Calculated properties

With HLE16, we obtain for rhombohedral HfZnO3 (space group R3c, no. 161) a hole effective mass (harmonic mean over directions) of 2.090 m₀.

With PET-OMat-S (machine-learned potential), we obtain for tetragonal In2PdAgAu2 (space group P-4m2, no. 115) an enthalpy of formation of -0.15 eV atom⁻¹.